crystal & symmetry & theory & high-frequency edge of the phonon DOS [cm⁻¹] & phonon band centre [cm⁻¹] & Debye temperature from the mean phonon frequency [K] & maximum phonon gap width Δω_max [cm⁻¹] & vibrational zero-point energy [meV atom⁻¹] & specific isochoric heat capacity c_v at T = 298 K [J g⁻¹ K⁻¹] \\
\hline
Mn2ZnF6 & P42/mnm & r2SCAN+U & 498 & 245 & 470 & 0 & 45.5 & 0.679 \\